Calculated properties

With r2SCAN+U, we obtain for Cu2Mn3O8 [C2/m] (at 600 K) a median phonon MFP for thermal transport of 25 nm, a median speed of heat-carrying phonons of 3.8 km s⁻¹ and a median relaxation time τ of the heat carriers of 6.3 ps.

Calculations on CrVO4-III (at 300 K) with r2SCAN+U yield a median phonon MFP for thermal transport of 77 nm, a median speed of heat-carrying phonons of 3.7 km s⁻¹ and a median relaxation time τ of the heat carriers of 18 ps.

Calculations on Sr3MoO6 [R-3] (at 300 K) with r²SCAN yield a median phonon MFP for thermal transport of 68 nm, a median speed of heat-carrying phonons of 2.7 km s⁻¹ and a median relaxation time τ of the heat carriers of 22 ps.

Calculations on LaAu3Sc4O12 [Im-3] (at 300 K) with r²SCAN yield a median phonon MFP for thermal transport of 110 nm, a median speed of heat-carrying phonons of 3.2 km s⁻¹ and a median relaxation time τ of the heat carriers of 35 ps.